Calculations on BrClK4P2Pb2 (space group Immm) with PBE (remark: doubtful: the cell and its end members may not have kept one structure) yield an E_mix (ref. K2PbPCl and K2PbPBr, both Cmmm) of -2.072 meV per atom.